Calculated properties

Task: estimate the DFT-HSE06 result for InAl3AsSb3 (Cm, No. 8) (at 1 GPa) (remark: without LO-TO splitting).
Answer: top optical phonon 357 cm⁻¹

Task: estimate the DFT-PBEsol result for PtNi7 intermetallic (Fm-3m, No. 225) (remark: without LO-TO splitting).
Answer: top optical phonon 309 cm⁻¹

Q: What does MACE-MPA-0 (machine-learned potential) give for GeSiCSn (P3m1) (remark: without LO-TO splitting)?
A: The top optical phonon is 617 cm⁻¹.

Q: What does PET-OMAD-S (machine-learned potential) give for TaNb2Au6Pb3 intermetallic (Cmmm, No. 65) (remark: without LO-TO splitting)?
A: The top optical phonon is 189 cm⁻¹.

Task: estimate the DFT-HSE06 result for ZrNiCu intermetallic (I4mm, No. 107) (remark: without LO-TO splitting).
Answer: top optical phonon 239 cm⁻¹

Q: What does rev-vdW-DF2 give for lithium copper titanium telluride (LiCu3TiTe4) (P-43m, No. 215) (remark: without LO-TO splitting)?
A: The top optical phonon is 330 cm⁻¹.

Q: What does DFT-r2SCAN give for L10 MnRh (remark: without LO-TO splitting)?
A: The top optical phonon is 233 cm⁻¹.

Q: What does DFT-PBEsol give for AgCuAl2 intermetallic (Cm, No. 8) (remark: without LO-TO splitting)?
A: The top optical phonon is 323 cm⁻¹.

Q: What does PET-OMAD-S (machine-learned potential) give for InB3As4 (R3m, No. 160) (at 10 GPa) (remark: without LO-TO splitting)?
A: The top optical phonon is 733 cm⁻¹.

Task: estimate the rVV10 result for ZrTiTe4Br4 (C2, No. 5) (remark: without LO-TO splitting).
Answer: top optical phonon 234 cm⁻¹

Task: estimate the rVV10 result for cyclohexaselenium (selenium) (at 6 GPa) (remark: without LO-TO splitting).
Answer: top optical phonon 195 cm⁻¹
Measurements on Se (trigonal selenium, P3121) at ambient pressure find a highest zone-centre phonon of 237 cm⁻¹ (single crystal, A1, Raman).

Q: What does PET-OMat-S (machine-learned potential) give for lead zinc oxide (PbZnO2) (Pnma, No. 62) (at 8 GPa) (remark: without LO-TO splitting)?
A: The top optical phonon is 519 cm⁻¹.

Q: What does DFT-PBEsol give for CaF2-type nickel disilicide (remark: without LO-TO splitting)?
A: The top optical phonon is 330 cm⁻¹.

Q: What does DFT-r2SCAN give for KGaO2 (potassium metagallate) (P6_3/mmc, No. 194) (remark: without LO-TO splitting)?
A: The top optical phonon is 604 cm⁻¹.

Q: What does DFT-PBEsol give for Sr2AlO3H (I4mm, No. 107) (-1.5% biaxial strain in the (110) plane) (remark: without LO-TO splitting)?
A: The top optical phonon is 972 cm⁻¹.

Q: What does PET-OMAD-S (machine-learned potential) give for Ca2Rh2Hg intermetallic (Immm, No. 71) (on the lattice of Ca2Rh2Zn) (remark: without LO-TO splitting)?
A: The top optical phonon is 257 cm⁻¹.